r²SCAN on r²SCAN+rVV10 geometries gives a surface O atom (bonded to 2 Hf, and to Si of the adsorbate; 0.1 Å below the adsorbate-free surface's top heavy atom) beside reacted trisilylamine (split into H6NSi2 (on Hf) and SiH3 (on O)) on surface-fluorinated monoclinic HfO2(001) bearing 7.6 bridging fluorine atoms per square nanometer (coverage 0.95 per nm²) (remark: one of several forms of this termination; the surface is metastable, as it has a lower form; other products may be lower) an initial-state Bader charge of O (no core hole) of -1.49 e and a QTAIM charge of O in the presence of the core hole, including the hole's charge of -0.88 e. LDA on r²SCAN+rVV10 geometries gives a free-standing Hf0.5Zr0.5O2 slab (parent phase: polar orthorhombic Pca21, orientation: (100), cation layers: 6) (polar axis c, Hf and Zr in alternate planes, 1×2 cell, bare, doped with 1 Zn for Hf and 1 O vacancy per 51 Å² cell, dopants in the second cation layer at the face with the lower vacuum level before doping) (remark: not checked against measurements) a doping energy with wurtzite ZnO as Zn reservoir and monoclinic HfO2 as product phase of 0.757 eV per Zn and a doping-induced change in the vacuum-level step (face with the higher undoped vacuum level minus face with the lower) of -0.35 eV. r²SCAN+rVV10 predicts that the band of the Hf-O stretch of OH bonded to Ga and Hf (one mode per cell) at the reacting site after the step O-HfCl3* + H2O → O-HfCl2(OH)* + HCl (earlier: HfCl4 binds at O-H and loses Cl as HCl) on amorphous InGaZnO4 slab bearing 6.9 OH per square nanometer of surface (1.2 nm² cell) (remark: not checked against measurements; one small patch, and a learned potential made the glass; other bonds also changed, which the equation doesn't show; the product may have lower forms) has an infrared intensity I_⊥ (per cell, field perpendicular to the surface plane) of 11 km/mol. PBEsol ΔSCF on r²SCAN geometries predicts that Al on La's site next to Zr on La's site in hexagonal La2O3 (P-3m1) (charge -1, atom: Zr with 5 O at 2.06 to 2.38 Å and 1 Al at 3.17 Å, part of the defect) (remark: such values missed their lab check, which had only other elements) has a Zr 3d core-level binding energy shift relative to substitutional Zr on the La site in charge state +1 of -1.54 eV. PBEsol on rescaled r²SCAN geometries gives a self-supporting film (orientation (112), thickness 1.09 nm) of niobium phosphide (NbP) (I4_1md, tetragonal) (10 atomic layers, unlike faces with the top one Nb-terminated, with 3.4 O atoms/nm² adsorbed in an ordered layer on the top face) a Fermi-level DOS normalized per conductor atom of 0.414 states/(eV atom). HSE06 ΔSCF on r²SCAN+rVV10 geometries predicts that an O atom (in C6H18N3O3Zr; bonded to O and C; accepting an H bond from O) of the adsorbed product of the step O-Zr(NMe2)3* + O3 → O-Zr(NMe2)2(NMeCH2-OOOH)* (earlier: Zr(NMe2)4 binds at O-H and loses NMe2 as HNMe2) on α-cristobalite SiO2(101) with 4.9 Q³ silanols/nm² (coverage 0.61 per nm²) (remark: its lab check passed, but had no case like this; the product may have lower forms; less sure, as electrons probably drifted into a level that the hole pulls down) has an O 1s core ionization energy (relative to the vacuum level of the surface with no adsorbate, calibrated using one experimental peak) of 539.02 eV and an O 1s core-level shift with respect to the substrate line of 1.07 eV. RPBE on r²SCAN geometries gives dissolved Sb in ZrB2 (P6/mmm) (rich limits set by the pure elements or spontaneous vacancies, ignoring other compounds) (remark: not checked against measurements; may not be converged with the cell's size; this route is in doubt) an equilibrium activation energy for diffusion by the interstitial mechanism, relative to its most stable site (Zr-rich limit) of 9.56 eV and an equilibrium activation energy for diffusion by the interstitial mechanism, relative to its most stable site (B-rich limit) of 11.27 eV. RPBE//rev-vdW-DF2 predicts that the reaction SiBrN(CH3)2* → SiN(CH3)2* + Br* on Si-terminated HfSi(210) (axes b < c < a) (remark: not checked against measurements) has a surface reaction energy ΔE, each adsorbate in its own cell of -0.38 eV. HSE06 gives a vacant Ga site complexed with Ca on the Ga site in β-gallium oxide (charge -1, spin 1/2, on the Ga site with 4 O at a mean 1.84 Å and the Ga site with 6 O at a mean 2.00 Å, about C1 symmetry, nucleus: O with 1 O at 1.30 Å and 1 Ga at 1.97 Å, 1.3 Å from the atom with the most spin) an isotropic hyperfine parameter a for ¹⁷O of -44.6 MHz, an axial component of the ¹⁷O hyperfine tensor, (A∥ − A_iso)/2 of -82.5 MHz, a ¹⁷O quadrupolar coupling constant C_Q of -13.8 MHz, a η_Q of 0.80, a net spin within the atom's Voronoi cell of 0.468 electrons and a l = 0 projected spin population in the atom's PAW sphere of 0.008 electrons. r²SCAN gives Bi_P at the P core of the 90° Shockley partial dislocation in indium phosphide (InP) (F-43m, cubic) (Burgers vector 1/6⟨112⟩, line along ⟨110⟩, glide plane (111), core structure: glide set, with the double-period reconstruction, one defect per 16.7 Å of line) a nearest-neighbour distance of Bi in the bulk, charge state 0 of 2.80 Å, a Löwdin atomic charge on Bi in the bulk (q = 0) of -0.04 e and a defect-induced volume change upon relaxation in the bulk, charge 0 of 20.3 Å3. rev-vdW-DF2//r²SCAN+rVV10 gives the reaction GeCl3* → GeCl2* + Cl* (decomposition of an adsorbed fragment; the group's Cl moves to a surface Ge atom that is two bonds from its site, and its Ge atom bonds to a surface Ge atom that is two bonds from its site) at the two atoms of one dimer (Ge-GeCl3 and Ge-Cl) on Ge-terminated Si(001)-(2×1), clean apart from the reaction site, with Ge as the top atomic layer (2.36 nm² cell) (remark: not checked against measurements) a reaction energy to the product, at the best site found of -0.37 eV. r²SCAN predicts that a Zn atom (bonded to 4 O; 3.40 Å from the defect) at an O vacancy (charge +2; the missing O was bonded to 2 Ga and 1 Zn; nearest metals Zn at 1.8 Å, Ga at 2.0 Å, Ga at 2.4 Å, Ga at 3.0 Å and Zn at 3.2 Å) in a-GaZnO (Ga:Zn = 1:1) (remark: not checked against measurements; a learned potential made the glass; without the cell's charged background, about 0.2 eV higher per unit of positive charge; with the core hole its sign may differ) has a Zn 1s binding energy shift without final-state effects, relative to the Zn average in the defect-free film of 0.31 eV and an initial-state Zn 1s core-level shift (CLS) from the same atom's binding energy in the pristine structure of 0.14 eV. harmonic transition-state theory on optB88-vdW//rev-vdW-DF2 predicts that Ru(CH2CHCHCH2)(CO)3* dissociation into Ru(CH2CHCHCH2)(CO)2* and CO* on H-precovered Ru(0001) (10.1 H/nm²) (1.59 nm² cell) (remark: the same calculation in rev-vdW-DF2 missed its lab check on clean surfaces' barriers; a ligand is bound by another atom than usual; the search may have missed a lower arrangement of the layer; may be too fast, as any rise to the separated fragments isn't counted) has a log10 of the rate constant of the forward reaction in s⁻¹ at 200 °C of 9.1, a log10 of the rate constant of the forward reaction in s⁻¹ at 300 °C of 9.8 and a log10 of the rate constant of the forward reaction in s⁻¹ at 400 °C of 10.3. HSE06 on r²SCAN geometries predicts that an In atom (bonded to 5 O; 3.45 Å from the defect) at an O vacancy (charge +2; the missing O was bonded to 3 In and 1 Zn; nearest metals Zn at 1.3 Å, In at 2.3 Å, In at 2.4 Å, In at 2.9 Å and Zn at 3.2 Å) in a-InZnO (In:Zn = 5:1) (remark: such values missed their lab check, which had only other elements; a learned potential made the glass; includes a lasting rearrangement of the glass) has a ¹¹⁵In NMR quadrupolar coupling parameter C_Q of -172 MHz. rev-vdW-DF2 gives an ordered monolayer of the phosphonic acid C6H7O3P (R-PO(OH)2 → RPO3H* + ½ H2, R = phenyl) on adsorbate-free TiC(100) (4.29 molecules per nm², 2 per cell) (remark: not checked against measurements) an average reaction energy per adsorbate (uncoated surface and gas as reference, negative = favourable) of -2.05 eV, a reaction energy per unit area relative to the uncoated surface and gas-phase molecules (negative = favorable) of -8.8 eV/nm² and a work function Φ of the uncoated substrate of 4.69 eV. r²SCAN gives Sb diffusion along the Σ11 (113)[1-10] symmetric tilt grain boundary in fcc Ir (remark: this method missed its lab check) an E_m(Sb_Ir–V_Ir) along [1-10] of 1.92 eV and an E_m(Sb_Ir–V_Ir) along [33-2] of 3.08 eV. r²SCAN+rVV10 with HSE06 band edges predicts that Sr on the Ge site in Ge4SeS3 (P-1, triclinic) (an ordered alloy, on the 2i site with 3 S neighbours at a mean 2.44 Å, in the growth that favours it most, with chemical potentials relative to the elements of -4.66 eV for Sr and 0 eV for Ge) (remark: not checked against measurements) has an E_f(q = 0, E_F = E_VBM) of 0.68 eV and a midgap formation energy of 0.68 eV. optB88-vdW//rev-vdW-DF2 predicts that CH3Cl(ads) on Rh(100) (remark: the same calculation in rev-vdW-DF2 missed its lab check) has an adsorbate binding energy (negative = attractive) of -0.69 eV and an E_form (ref. CH4(g), HCl(g), H2(g)) of 0.14 eV. HSE06 on r²SCAN geometries predicts that an O atom (bonded to 3 Ga at 1.84 to 1.90 Å) in amorphous In-Ga-Zn-O (In:Ga:Zn = 1:4:1) (defect-free, quenched sample 3) (remark: such values missed their lab check; a learned potential made the glass; the sign means little, as η is near 1) has a ¹⁷O quadrupole coupling constant (C_Q) of 5.12 MHz. HSE06 on r²SCAN geometries gives a Zn atom (bonded to 4 O; 3.66 Å from the defect) at an O vacancy (charge 0; the missing O was bonded to 1 Ga and 3 Zn; nearest metals Ga at 1.5 Å, Zn at 1.6 Å, Zn at 2.7 Å, Zn at 2.8 Å and Zn at 3.1 Å) in a-GaZnO (Ga:Zn = 1:5) (remark: such values missed their lab check; a learned potential made the glass) a C_Q(⁶⁷Zn) of 17.6 MHz. HISS gives Be on Ga's site next to a vacancy of Ga in wurtzite GaN (P63mc) (net spin 2 μB at charge -2 and 1 μB at charge -3) (remark: the pair isn't bound at some charges; such values missed their lab check) a vertical optical emission energy, conduction band to defect, charge -2 before capture of 0.72 eV, an E_abs for electron photoemission to the conduction band from q = -3 (vertical) of 2.16 eV, a vertical transition energy for radiative hole capture, initial charge state -3 of 1.90 eV and an optical ionization energy (vertical) for hole detrapping from charge -2 of 3.33 eV. RPBE + transition-state theory with r²SCAN vibrations predicts that the Si self-interstitial in lanthanum disilicide (LaSi2) (I4_1/amd, tetragonal) (remark: the same calculation in r2SCAN missed its lab check on diffusion in compounds; a lower path may exist) has a log10 D_defect (cm²/s) at 300 °C, in-plane (⊥ c) of -6.9. HSE06-D3//r²SCAN+rVV10 gives GaEt3 adsorbed on bare GaAs(110) (coverage 0.74 per nm², intact) (remark: the same calculation in r2SCAN+rVV10 missed its lab check; at best metastable, as a reacted form is lower in r2SCAN+rVV10) an electronic adsorption energy ΔE_ads, exothermic negative of -1.49 eV. r²SCAN gives an O atom (bonded to 2 Ga and 2 Zn; 2.74 Å from the defect) at an O vacancy holding two H (charge +2; as one H on metal and a hydroxyl; the missing O was bonded to 2 Ga and 1 Zn; nearest metals Ga at 1.9 Å, Ga at 1.9 Å, Ga at 2.9 Å, Zn at 3.0 Å and Zn at 3.3 Å) in a-GaZnO (Ga:Zn = 1:2) (remark: such values missed their lab check; a learned potential made the glass) a ¹⁷O quadrupole coupling constant (C_Q) of 2.14 MHz and an asymmetry parameter η of the electric field gradient tensor of 0.76. r²SCAN on HSE06 geometries gives Ga on the Al site complexed with C on the O site in α-alumina (R-3c, rhombohedral) (charge -1, spin 1/2, about C1 symmetry, nucleus: Al with 5 O at 1.85 to 2.10 Å and 1 C at 1.98 Å, 1.98 Å from the atom with the most spin) a ²⁷Al C_Q of -10.9 MHz and a net spin within the atom's Voronoi cell of 0.024 electrons. HSE06 gives Pd on the Zn site in zinc oxide (ZnO) (charge +2, spin 1, about C3v symmetry, nucleus: O with 1 Pd at 2.00 Å and 3 Zn at 2.01 to 2.06 Å, 2.0 Å from the atom with the most spin, mean of 3 alike) a principal component of A(¹⁷O) with the smallest absolute value of 1.71 MHz, a ¹⁷O A-tensor eigenvalue of intermediate magnitude of -18.3 MHz, a ¹⁷O principal hyperfine coupling constant (largest in magnitude) of -59.3 MHz and a core contribution to the ¹⁷O Fermi contact term of 22.9 MHz. r²SCAN+rVV10//rev-vdW-DF2 gives the reaction AlCl2F* → AlCl2* + F* on Al-terminated D023-ZrAl3(110) (remark: the same calculation in rev-vdW-DF2 missed its lab check) an intrinsic activation energy of the surface step, from the adsorbed reactant of 0.61 eV and an E_TS − E(gas-phase reactant) of -1.86 eV. r²SCAN predicts that a Ga atom (bonded to 4 O; 3.85 Å from the defect) at interstitial H (charge -1; as H on metal; nearest metals Ga at 1.7 Å, Ga at 1.9 Å, In at 3.3 Å, Ga at 3.4 Å and Ga at 3.4 Å) in a-InGaO (In:Ga = 1:2) (remark: such values missed their lab check; a learned potential made the glass; usually not the lowest form at this charge) has a nuclear quadrupole coupling constant C_Q of ⁷¹Ga of 22.8 MHz and an asymmetry parameter η of the electric field gradient tensor of 0.63. r²SCAN+rVV10 gives one He atom in vitreous SnO2 (at one cell's bottleneck, in a ring of 5 Sn and 5 O atoms, centred 1.44 Å from the nearest atom of the undisturbed glass, closest contact He to O 1.98 Å, at the transition state) (remark: a learned potential made the glass) a net charge on the He atom by Bader partitioning of -0.04 e, a greatest distance moved by any atom of the glass of 0.67 Å and a glass strain energy of 0.74 eV. optB86b-vdW on r²SCAN geometries predicts that Fe impurity in tantalum hemicarbide (Ta2C) (P-3m1, trigonal) (rich limits set by the pure elements or spontaneous vacancies, ignoring other compounds) (remark: the same calculation in r2SCAN missed its lab check) has an equilibrium activation energy Q for diffusion via Ta vacancies in the Ta-rich limit, measured from its lowest-energy site of 7.75 eV and an equilibrium activation energy Q for diffusion via Ta vacancies in the C-rich limit, measured from its lowest-energy site of 6.75 eV. RPBE on r²SCAN geometries gives Be impurity in hafnium diboride (HfB2) (P6/mmm, hexagonal) (rich limits set by the pure elements or spontaneous vacancies, ignoring other compounds) (remark: not checked against measurements; may not be converged with the cell's size; this route is in doubt) an equilibrium activation energy for diffusion by the interstitial mechanism, relative to its most stable site (Hf-rich limit) of 8.46 eV and an equilibrium activation energy for diffusion by the interstitial mechanism, relative to its most stable site (B-rich limit) of 7.00 eV. r²SCAN-D4/SMD//B3LYP-D4 predicts that the breaking of the Ti-O bond in a cluster model of TiO2, Ti(OH)F2-OTi(OH)3, on reaction with H3PO4 in the aqueous phase (3 further explicit waters, etchant at 1 mol/L, a path on which the metal first binds the new group) (remark: this method missed its lab check; the change with temperature is unreliable; the metal has fewer neighbors than in many solids, so may react far more easily than its film; the metal may hold too few waters; ωB97M-V's barriers on metals are below measured ones; forms with a further bridge, which can be much lower, were left out) has a log10 of the per-bond transition state theory rate in s⁻¹ at 80 °C in 1 M etchant of 4.6 and a log10 of the per-bond transition state theory rate in s⁻¹ at 160 °C in 1 M etchant of 6.1.